We ran r2SCAN (VASP) on H interstitial at the (111) ISF in Ge (germanium) (No. 227) (charge +1, relative to its lowest site in the bulk) (remark: not checked against measurements) and found that its site energy at 13.1 Å from the fault center with 2 Ge neighbors is 0.008 eV.
We ran HSE06 on r2SCAN geometries (VASP) on the Al_Si substitutional defect at a (0001) double Shockley SF (DSSF) with (6,2) stacking in SiC (silicon carbide) (No. 186) (4H polytype, Zhdanov numbers counted towards the Si face, charge -1, relative to its hexagonal site in the bulk on the polar fault's lower-energy side) (remark: not checked against measurements; uncertain by about 0.01 eV from the potential step across the fault) and found that its relative energy of the site in a cubic-stacked layer 0.9 Å from the fault centre towards the anion-terminated face is 0.214 eV, its site energy at 1.6 Å from the fault center toward the cation face (cubic stacking) is 0.147 eV and its site energy at 4.1 Å from the fault center toward the cation face (cubic stacking) is 0.072 eV.
We ran PBEsol on rescaled r2SCAN geometries (VASP) on O in an interstitial site at the coherent twin boundary with (111) twin plane in Si (silicon) (No. 227) (charge 0, relative to its lowest site in the bulk) (remark: not checked against measurements) and found that its site energy at 0.0 Å from the fault center with 2 Si neighbors is 0.012 eV.